Computed values

| Formula | Symmetry | System | Theory | Remark | Result | observed |
|---|---|---|---|---|---|---|
| AlYO3 | P3m1, no. 156 | N dopant on an O site (next to 1 Al), 8.33% N | DFT (PBE) | - | a-axis lattice constant 3.329 Å; cell parameter along the c axis 6.701 Å; d_avg (doped site to nearest atom) 1.837 Å; lattice volume change on a per-atom basis 1.399 % | - |
| GeBiSbTe4 | R3m, no. 160 | freestanding sheet, 1 layer | DFT-LDA | doubtful: it includes the strain energy of another functional's geometry | formation energy per atom -0.08 eV/atom | - |
| rutile-type CrO2(100) slab | - | 6.6 Å film | DFT-LDA | - | work function φ 6.30 eV | - |
| Si2CGe(100) slab | Pmn2_1, no. 31 | 5.2 Å film | DFT-LDA | - | DOS within ~0.2 eV of EF 0.453 states/eV per atom | - |
| Na8Ti3SnO12 | C2 | - | HSE06 hybrid DFT | doubtful: it includes the strain energy of another functional's geometry | mixing energy relative to Na2TiO3 and Na2SnO3 in the C2/c structure 14.30 meV atom⁻¹ | - |
| hexagonal CdTe | - | neutral Cd monovacancy, 36-atom cell, Te-rich | AM05 | doubtful: it includes the strain energy of another functional's geometry | formation energy 1.60 eV | - |
| SrF2 | - | film with its surfaces parallel to the (111) planes, about 10 Å thick, with Cl for the outermost F | r2SCAN meta-GGA | - | E_vac − E_VBM 9.00 eV | - |
| Hf2Ta3(100) slab | C2/m, no. 12 | 13.8 Å film | DFT-LDA | - | DOS within ~0.2 eV of EF 1.192 states/eV per atom | - |
| full-Heusler MnCo2Si | - | - | DFT (PBE) | - | mean magnitude of the group velocity on the Fermi surface 5.382 10⁵ m/s; highest spin magnetic moment among all atomic sites 2.909 μB | ordered moment = 3.57 μB (Heusler, for Mn) |
| TaNbRe2Si8 | P-1, no. 2 | - | PET-OMAD-S (machine-learned potential) | - | G_VRH 142.9 GPa; Young's modulus (Voigt–Reuss–Hill average) 345.4 GPa; highest Gamma-point phonon wavenumber of the calculated cell 401.9 cm^-1; mixing energy relative to NbReSi4 and TaReSi4 in the C2/m structure 0.227 meV atom⁻¹; νH 0.209; vL (polycrystal) 6.607 km s⁻¹ | - |
| InGa5As6(10-10) slab | P31m, no. 157 | 18.2 Å film | DFT (PBEsol) | - | electron affinity (EA) 4.13 eV | - |
| WMoS3Se | Cm, no. 8 | - | r2SCAN+D3(BJ) | - | a-axis lattice constant 12.67 Å; length of lattice vector b 3.206 Å; cell parameter along the c axis 5.546 Å; ρ 6.779 g/cm^3; average nearest-neighbour interatomic distance 2.419 Å; β angle of the conventional unit cell 98.35 degrees | - |
| BaPbSn2F8 | - | neutral F vacancy (site 4 of 4) in a sheet, 24-atom cell, from the pure elements | DFT (PBE) | - | formation energy 5.01 eV | - |
| MnP-type NiSi | Pnma | (100) surface, 7.8 Å film | DFT (PBEsol) | - | DOS within ~0.2 eV of EF 0.558 states/eV per atom | - |
| PbGeSi14 | P-42m, no. 111 | - | DFT (PBEsol) | - | a-axis lattice constant 5.524 Å; cell parameter along the c axis 11.05 Å | - |
| GaAl4As5 | I-4, no. 82 | neutral As monovacancy (next to 3 Al and 1 Ga), 30-atom cell, from the pure elements | DFT (PBEsol) | - | formation energy 3.79 eV | - |